Simulation summary

Crystal; Space group; Theory; Volume [Å³ per atom]
Sb3O7F; Cmmm; SevenNet-0 (machine-learned potential); 12.4